DFT results

Q: What does HSE06 give for In3Ga3NP4As [P1] (-0.75% (010) biaxial strain)?
A: The volume per atom is 21.2 Å³ per atom.

Task: estimate the PBEsol+D3(BJ) result for C18H12N4 [P-1] (at 0.5 gigapascals) (remark: doubtful).
Answer: hole conductivity effective mass (directional harmonic mean) 0.815 m_e

Q: What does r²SCAN give for Hf4Si2AsS [P-6m2]?
A: The volume per atom is 18.9 Å³ per atom.

Task: estimate the SOGGA result for TiPdAu [I4mm] (-3% uniaxial strain along [110]).
Answer: DOS near E_F (about ±0.2 eV) 0.500 states/eV per atom, mean magnitude of the group velocity on the Fermi surface 3.742 10⁵ m/s, ΔE vs. the undeformed cell 12.84 meV per atom and longitudinal stress in uniaxial tension (+) or compression (−) -8.725 GPa

Q: What does HSE06 give for Mg2Zn3S2Se3 [Imm2] (+2% (010) biaxial strain)?
A: The longest Mg–neighbour distance in the first coordination sphere is 2.584 angstrom and the out-of-plane strain normal to (010) is -1.433 %.

Q: What does r²SCAN give for CuSiP2 [I-42d] ([100] axis strained uniaxially by -2.4%)?
A: The volume per atom is 17.6 Å³ per atom.

Q: What does GGA-PBEsol give for MgLi5Mn3Ni3 [Imm2]?
A: The DOS near E_F (about ±0.4 eV) is 0.593 states/eV per atom, the spin polarization P close to the Fermi level is -44.88 % and the largest local magnetic moment (spin contribution) is 3.759 Bohr magnetons.

Task: estimate the PET-OMat-S (machine-learned potential) result for RuFeP2 [P21/m] (+0.5% (001) biaxial strain).
Answer: ΔE vs. the undeformed cell 0.688 meV per atom and mean in-plane normal stress in the tension-positive convention 1.757 GPa

Q: What does HSE06 give for CaInSb [P63/mmc] (at 2 gigapascals)?
A: The calculated energy gap is 0.00 eV.

Q: What does r²SCAN give for ScTe4 [P4/mcc]?
A: The polycrystalline shear modulus in the Voigt-Reuss-Hill approximation is 18.13 GPa, the Young's modulus E in the Hill approximation is 43.94 GPa, the C11 is 67.15 GPa, the C12 is 21.34 GPa, the C13 is 2.05 GPa and the C33 is 50.48 GPa.

Task: estimate the SCAN+rVV10 result for ScBiS3 [R3c] (+2% biaxial strain in (0001), no Poisson relaxation).
Answer: hole conductivity effective mass (directional harmonic mean) 1.022 m_e

Q: What does r²SCAN give for ZrNbGaC [P-3m1] (P3m1 ordering, 0% unlike pairs)?
A: The calculated density is 7.038 g/cm^3 and the mean nearest-neighbor separation is 2.395 angstrom.